Calculated properties

Crystal	Symmetry	measured	Theory	Remark	E$_{f}$ [eV atom⁻¹]
NiMn$_{2}$Li$_{3}$O$_{6}$	C2/m, No. 12	-	PBE+U	-	-1.99
Ge$_{2}$Sc$_{4}$Se$_{3}$Te$_{5}$	R3m, No. 160	-	rev-vdW-DF2	-	-0.39
Ge2SbGaTe5	P3m1	-	PET-OMat-S (machine-learned potential)	doubtful: it includes the strain energy of another functional's geometry	-0.13
ZnPbSe$_{2}$	P$\bar{6}$m2, No. 187	-	r2SCAN+rVV10	-	-0.48
NbWMoSi6	Fmm2	-	PBE	-	-0.43
Mn$_{3}$Ba$_{2}$As$_{2}$O$_{2}$	I4/mmm, No. 139	-	PBE	not the ground state; doubtful: it includes the strain energy of another functional's geometry	-1.23
Si5C4Ge	Imm2	-	LDA	doubtful: it includes the strain energy of another functional's geometry	0.03
TaWRe2P4	Amm2	-	PET-OMat-S (machine-learned potential)	-	-0.41
V2O5	I4/mmm	V2O5 (Pmmn): formation enthalpy -1562 kJ/mol (298 K)	PBE	doubtful: it includes the strain energy of another functional's geometry	-2.13
RhSrBaO$_{4}$	I4mm, No. 107	-	PBE	-	-1.93
Ti$_{2}$V$_{2}$Si$_{3}$Hf	Pm, No. 6	-	r2SCAN	doubtful: it includes the strain energy of another functional's geometry	-0.39
Au$_{2}$As$_{2}$S$_{3}$TeSe$_{2}$	Cm, No. 8	-	PBE+rVV10L	doubtful: it includes the strain energy of another functional's geometry	0.05